reaction of adsorbed MoCl4 with adsorbed B to give adsorbed MoCl3 and adsorbed BCl on Mo(321) pre-covered with 16.2 B atoms per nm², 1.11 nm² of surface per periodic cell; optB88-vdW//rev-vdW-DF2 (remark: the same calculation in rev-vdW-DF2 missed its lab check on clean surfaces' barriers; the search may have missed a lower arrangement of the layer; only an estimate, as no saddle converged); ΔEa,app (covered − clean), with gas-phase reference states: 1.74 eV
cubic BN (F-43m) containing 2.7×10²¹ cm⁻³ substitutional Si on B sites (3.12% site fraction), periodically repeated neutral dopants, lattice constants fixed at the undoped r2SCAN values, no SOC; r²SCAN (remark: not checked against measurements); EF − EC (rigid-band approximation, undoped host at the same electron concentration): 0.741 eV; rigid-band density of states at the Fermi level of the undoped host at the same electron concentration: 5.8e+21 per eV per cm³
P-4m2 phase of InAlP2 in which magnesium substitutes for 12.5% of the indium atoms (1.4×10²¹ dopants per cm³), long-range-ordered alloy, regularly spaced neutral dopants, constrained to the pristine r2SCAN cell, no SO coupling; HSE06 on r2SCAN geometries (remark: not checked against measurements); energy of the conduction valley at 0.21 of the way from Γ to Z relative to the band edge in the undoped host: 0.135 eV; shift on doping of the conduction valley located 0.21 of the way from Γ to Z relative to the conduction band minimum: -0.014 eV; separation of the R conduction valley above the conduction band edge in the pristine host: 0.323 eV; doping-induced change in the energy of the R-point electron valley above the conduction band edge: 0.058 eV
Y2O3 in the amorphous state, one triplet O2 molecule, at one cell's bottleneck, in a ring of 4 Y and 4 O atoms, centred 1.74 Å from the nearest atom of the undisturbed glass, closest contact O to O 2.08 Å, at the transition state; r2SCAN+rVV10 (remark: a learned potential made the glass; the search can miss sites where the gas takes an electron or reacts; for the intact gas, which may also react with the glass; the gas is partly an ion, which semilocal DFT favours; some of the gas's spin passes to the glass; the barrier is only a lower bound for its path); harmonic wavenumber ν̃ of the highest-frequency guest mode in a rigid glass matrix: 990 cm⁻¹; harmonic vibrational frequency of the guest's 2nd highest mode with the glass atoms frozen: 410 cm⁻¹; harmonic wavenumber ν̃ of the 3rd highest guest mode in a rigid glass matrix: 360 cm⁻¹; 4th highest harmonic frequency of the guest (host atoms fixed): 280 cm⁻¹; 5th highest harmonic frequency of the guest (host atoms fixed): 220 cm⁻¹
clean Si(001)-2×1, band of the Ge-H stretch of GeH2 bonded to Ge (mixed with the antisymmetric Ge-H stretch of GeH2 bonded to two Ge; the higher in wavenumber of 2 such; one mode per cell) at the reacting site after the step Ge2H6(g) → Ge2H5* + H* (at the two atoms of one dimer (bare Si and bare Ge)), 2.4 nm² cell; PBEsol (remark: not checked against measurements; the product may have lower forms); IIR per cell (E ⊥ surface): 25 km/mol
pristine InAs(110), etch step CH3F(g) → CH3 (on 1 As) + F (on 1 In) (CH3F breaking its C-F bond), computational cell spanning 1.57 nm² in the surface plane; RPBE//r2SCAN+rVV10 (remark: not checked against measurements); adsorption energy ΔE_ads of the unreacted species (more negative = more strongly bound): 0.00 eV; energy of reaction (infinitely separated reactants to product): -0.71 eV
HfO2 (hafnia) in Pca21, No. 29, Si–La defect pair (SiHf–LaHf), charge 0, spin 1/2, about C1 symmetry, nucleus: Hf with 7 O at 2.06 to 2.20 Å, 2.14 Å from the atom with the most spin; r2SCAN on HSE06 geometries (remark: a lower, rearranged state exists; the electron may be partly the host's own); Voronoi atomic spin population ρ: -0.009 electrons
the reaction Al(dmap)Cl2* → AlCl2* + dmap* on Al-terminated Ni2Al3(10-11), dmap: 1-dimethylamino-2-propoxide; harmonic transition-state theory on r2SCAN+rVV10//rev-vdW-DF2 (remark: the same calculation in rev-vdW-DF2 missed its lab check on barriers; DFT didn't follow the whole path); decadic logarithm of the forward rate coefficient in s⁻¹ at 200 °C: -0.5; decadic logarithm of the forward rate coefficient in s⁻¹ at 300 °C: 2.0; decadic logarithm of the forward rate coefficient in s⁻¹ at 400 °C: 3.7; log10 of the reverse reaction rate per site in s⁻¹ at unit coverages and 300 °C: 3.7; common logarithm of the reaction probability per molecule striking the surface from the gas at 300 °C: 0.0
originally bare a-Al2O3 slab with 14.4 S atoms/nm² substituted on O sites, simulation cell with a 1.11 nm² cross-section parallel to the surface; r2SCAN+rVV10 (remark: a rebuilt layer, which a real surface needn't reach; from a provisional projection; one patch of a glass that a learned potential made; the slab may be too thin); average ICOHP(S–Al) (added S bound to 3 Al, one or more of which sit over 0.6 Å above it): -5.12 eV; avg. S-Al ICOBI bond order (added S bonded to 3 Al, ≥1 of them over 0.6 Å above it): 0.66
MoO2Cl2 adsorbed on bare GaP(110), coverage 0.80 per nm², intact; r2SCAN+rVV10; shortest bond from adsorbate Mo to surface P: 2.63 angstrom; shortest bond from adsorbate O to surface Ga: 2.13 angstrom; largest change in Mo-Cl bond length on adsorption: 0.102 angstrom; largest change in Mo-O bond length on adsorption: 0.055 angstrom
substitutional C on the O site plus added F near the a-SiO2/a-InGaZnO4 heterointerface (interface model 2), 6.6 Å from interface 1 on the amorphous InGaZnO4 side; HSE06 (remark: one site in one model; shallow levels aren't counted; includes a wider rearrangement of the stack); thermodynamically stable charge state with EF at the valence band maximum of amorphous InGaZnO4: 5 e; defect charge state with the Fermi level at the conduction band edge of amorphous InGaZnO4: 3 e
breaking of the Si-O bond in a cluster model of SiO2, SiF3-OSiH3, on reaction with HF2⁻ in the aqueous phase, no extra explicit H2O, [etchant] = 1 M, associative mechanism; r2SCAN-D4/SMD//B3LYP-D4 (remark: this method missed its lab check; with so few waters the separated reactants lie too high, so the etchant seems too reactive); G(first intermediate, adduct) − G(separated reactants) at 25 °C: -33.1 kJ/mol; relative Gibbs energy of TS2 (Si-F formation and H transfer, 25 °C, separated reactants = 0): 21.9 kJ/mol; Gibbs free energy of the second intermediate (adduct) relative to the separated reactants at 25 °C: -46.5 kJ/mol; ΔG(TS3, Si–O cleavage) vs. separated reactants at 25 °C: -37.2 kJ/mol; relative free energy of the product complex (PC) at 25 °C, with the sum of the isolated reactants set to zero: -55.6 kJ/mol